Simulation summary

Task: estimate the DFT (PBEsol) result for Ti6NiAl in Pm-3, no. 200 (biaxially strained by +1% in the (001) plane, cell otherwise fixed).
Answer: theoretical E_gap 0.00 eV

Task: estimate the rigid-ion Morse (force field) result for CaZn2O3 in Immm (at 20 GPa).
Answer: V/N 9.9 Å³ per atom

Q: What does M06-HF give for LiAl2TaO6 in R-3, no. 148?
A: The theoretical E_gap is 12.97 eV.

Task: estimate the DFT (PBEsol) result for Nb2Ru in P-3m1, no. 164.
Answer: B_0 236 GPa

Q: What does LAK give for NaSbTe2 in P1, no. 1 (ordered P1 structure with 58% unlike-atom pairs) (remark: doubtful: it includes the strain energy of another functional's geometry)?
A: The heat of formation is -0.46 eV per atom.

Q: What does HSE06 hybrid DFT give for gamma-TeO2 in P212121?
A: The electron effective mass m* is 0.71 m_0.

Q: What does r²SCAN+rVV10 give for FePdNi in I4mm, no. 107 (remark: doubtful: it includes the strain energy of another functional's geometry)?
A: The heat of formation is -0.07 eV per atom.

Q: What does PET-OMat-S (machine-learned potential) give for Fe13Ni in Amm2, no. 38?
A: The V/N is 10.3 Å³ per atom.